{"compound": "La2Ni2Al", "space_group": "Cmmm", "method": "DFT-r2SCAN", "La 5d PDOS at E_F (states/eV/La atom)": 0.68, "La 4f PDOS at E_F (states/eV/La atom)": 0.084, "Ni 3d PDOS at E_F (states/eV/Ni atom)": 0.34, "Al 3p PDOS at E_F (states/eV/Al atom)": 0.48}
{"compound": "ScMg3Zr3", "space_group": "P63/m", "method": "DFT-r2SCAN", "Sc 3d PDOS at E_F (states/eV/Sc atom)": 0.73, "Zr 4d PDOS at E_F (states/eV/Zr atom)": 1.27}
{"compound": "ZrNi4", "space_group": "Imma", "method": "DFT-r2SCAN", "Zr 4d PDOS at E_F (states/eV/Zr atom)": 0.19, "Ni 3d PDOS at E_F (states/eV/Ni atom)": 0.51}
{"compound": "Sc3ZrCu8", "space_group": "P3m1", "method": "DFT-r2SCAN", "Sc 3d PDOS at E_F (states/eV/Sc atom)": 1.08, "Zr 4d PDOS at E_F (states/eV/Zr atom)": 1.74, "Cu 3d PDOS at E_F (states/eV/Cu atom)": 0.13}
{"compound": "Ti6Fe5Co", "space_group": "Cmmm", "method": "DFT-r2SCAN", "Ti 3d PDOS at E_F (states/eV/Ti atom)": 0.31, "Fe 3d PDOS at E_F (states/eV/Fe atom)": 0.29, "Co 3d PDOS at E_F (states/eV/Co atom)": 0.27}
{"compound": "MgNbNi2Sn2", "space_group": "R3m", "method": "DFT-r2SCAN", "Nb 4d PDOS at E_F (states/eV/Nb atom)": 0.76, "Ni 3d PDOS at E_F (states/eV/Ni atom)": 0.36, "Sn 5s PDOS at E_F (states/eV/Sn atom)": 0.018, "Sn 5p PDOS at E_F (states/eV/Sn atom)": 0.45}
{"compound": "La2Pd5Au12", "space_group": "R-3m", "method": "DFT-r2SCAN", "La 5d PDOS at E_F (states/eV/La atom)": 0.46, "La 4f PDOS at E_F (states/eV/La atom)": 0.067, "Pd 4d PDOS at E_F (states/eV/Pd atom)": 0.26, "Au 5d PDOS at E_F (states/eV/Au atom)": 0.093}
{"compound": "VFeAl12", "space_group": "Amm2", "method": "DFT-r2SCAN", "V 3d PDOS at E_F (states/eV/V atom)": 1.03, "Fe 3d PDOS at E_F (states/eV/Fe atom)": 0.63, "Al 3p PDOS at E_F (states/eV/Al atom)": 0.16}
{"compound": "ScRhIr6", "space_group": "Fm-3m", "method": "DFT-r2SCAN", "Sc 3d PDOS at E_F (states/eV/Sc atom)": 0.25, "Rh 4d PDOS at E_F (states/eV/Rh atom)": 0.62, "Ir 5d PDOS at E_F (states/eV/Ir atom)": 0.63}
{"compound": "V4ZnGaN2", "space_group": "P-6m2", "method": "DFT-r2SCAN", "V 3d PDOS at E_F (states/eV/V atom)": 0.89, "Zn 3d PDOS at E_F (states/eV/Zn atom)": 0.012, "Ga 4s PDOS at E_F (states/eV/Ga atom)": 0.009, "Ga 4p PDOS at E_F (states/eV/Ga atom)": 0.092, "N 2p PDOS at E_F (states/eV/N atom)": 0.065}
{"compound": "Pd3Pt3Ag2", "space_group": "C2/m", "method": "DFT-r2SCAN", "Pd 4d PDOS at E_F (states/eV/Pd atom)": 1.33, "Pt 5d PDOS at E_F (states/eV/Pt atom)": 1.52, "Ag 4d PDOS at E_F (states/eV/Ag atom)": 0.16}
{"compound": "Ba2PdAgAl6", "space_group": "R-3m", "method": "DFT-r2SCAN", "Ba 5d PDOS at E_F (states/eV/Ba atom)": 0.29, "Pd 4d PDOS at E_F (states/eV/Pd atom)": 0.082, "Ag 4d PDOS at E_F (states/eV/Ag atom)": 0.060, "Al 3p PDOS at E_F (states/eV/Al atom)": 0.19}